LiCs2As in No. 63 was studied in r2SCAN+rVV10, where its electron effective mass m_e* along the c direction equals 0.24 m0, its electron m* (∥ b) equals 0.24 m0 and its m_e*[100] equals 0.25 m0. Within r2SCAN+U, MnOF in No. 92 is found to have an effective mass of electrons in the (001) plane of 1.4 m0 and an electron effective mass m_e* along the c direction of 1.4 m0. Ac2CrO6 in C2/c was studied in DFT-r2SCAN, where its electron m* (∥ b) equals 4.7 m0, its effective mass of electrons at an angle of 3° to the crystallographic c axis equals 16 m0 and its CB effective mass m_e* at 3° from the a* direction equals 41 m0. Within r2SCAN+rVV10, FrCuBr3 in I4/mmm is found to have an effective mass of electrons in the (001) plane of 0.20 m0. Within r2SCAN+U, Sr3MnNb2O9 in P-3m1 is found to have an effective mass of electrons in the (001) plane of 0.96 m0 and an electron effective mass m_e* along the c direction of 1.8 m0. Within DFT-r2SCAN, SrLiB9O15 in No. 161 is found to have an effective mass of electrons in the (001) plane of 0.63 m0 and an electron effective mass m_e* along the c direction of 0.64 m0. Ta2FeMg2O8 in No. 15 was studied in r2SCAN+U, where its effective mass of electrons at an angle of 31° to the crystallographic c axis equals 1.8 m0, its electron effective mass along an axis tilted 16 degrees from [10−1] equals 2.8 m0 and its electron m* (∥ b) equals 5.8 m0. Within DFT-r2SCAN, PtSr2O4 in No. 55 is found to have an electron effective mass m_e* along the c direction of 0.96 m0, a m_e*[100] of 2.1 m0 and an electron m* (∥ b) of 7.4 m0. Cs2Cu2PaSe4 in C2/m was studied in r2SCAN+rVV10, where its effective mass of electrons at an angle of 5° to the crystallographic c axis equals 0.73 m0, its electron m* (∥ b) equals 1.3 m0 and its CB effective mass m_e* at 5° from the a* direction equals 9.0 m0. Within DFT-r2SCAN, NaKSO4 in No. 164 is found to have an effective mass of electrons in the (001) plane of 0.53 m0 and an electron effective mass m_e* along the c direction of 0.57 m0. Within r2SCAN+rVV10, CuSr2O2Br2 in No. 139 is found to have an effective mass of electrons in the (001) plane of 0.75 m0. Within DFT-r2SCAN, BiF3 in No. 194 is found to have an effective mass of electrons in the (001) plane of 1.8 m0 and an electron effective mass m_e* along the c direction of 3.4 m0. Within DFT-r2SCAN, SrP2O6 in No. 14 is found to have a m_e*[100] of 0.50 m0, an electron m* (∥ b) of 0.51 m0 and an effective electron mass along c* of 0.55 m0. LiMgAl3H12 in P21/c was studied in DFT-r2SCAN, where its electron effective mass perpendicular to the bc plane equals 1.1 m0, its electron effective mass m_e* along the c direction equals 1.7 m0 and its electron m* (∥ b) equals 2.2 m0. Within r2SCAN+U, FeTaO4 in Cmm2 is found to have an electron effective mass m_e* along the c direction of 2.3 m0, a m_e*[100] of 3.6 m0 and an electron m* (∥ b) of 3.6 m0. Within r2SCAN+rVV10, Np3AgTl2S8 in No. 8 is found to have an electron m* (∥ b) of 0.68 m0, an electron effective mass along an axis tilted 28 degrees from [101] of 9.2 m0 and an electron effective mass along an axis tilted 6 degrees from [10−1] of 29 m0. RbCeAgS3 in Cmcm was studied in r2SCAN+rVV10, where its m_e*[100] equals 35 m0. Within DFT-r2SCAN, scheelite TaGdO4 is found to have an effective mass of electrons in the (001) plane of 4.3 m0 and an electron effective mass m_e* along the c direction of 36 m0. Within r2SCAN+rVV10, Mg2LiRb3Cl8 in No. 164 is found to have an effective mass of electrons in the (001) plane of 0.45 m0 and an electron effective mass m_e* along the c direction of 0.44 m0. Within r2SCAN+rVV10, Tl4KRb3Cl8 in No. 166 is found to have an effective mass of electrons in the (001) plane of 0.46 m0 and an electron effective mass m_e* along the c direction of 0.65 m0. Within r2SCAN+rVV10, C6H3N3O2S in No. 14 is found to have a m_e*[100] of 5.0 m0, an electron m* (∥ b) of 7.4 m0 and an effective electron mass along c* of 17 m0. KUCl6 in C2 was studied in r2SCAN+U, where its m_e* (19° from c*) equals 23 m0, its electron m* (∥ b) equals 39 m0 and its electron effective mass m_e* at 19° from a equals 41 m0. Within DFT-r2SCAN, Tc2AgRbO8 in No. 12 is found to have an electron m* (∥ b) of 3.3 m0, an electron effective mass m_e* at 8° from a of 3.8 m0 and a m_e* (8° from c*) of 6.1 m0. TiBa2S4 in No. 62 was studied in r2SCAN+rVV10, where its m_e*[100] equals 0.86 m0, its electron m* (∥ b) equals 1.5 m0 and its electron effective mass m_e* along the c direction equals 2.0 m0.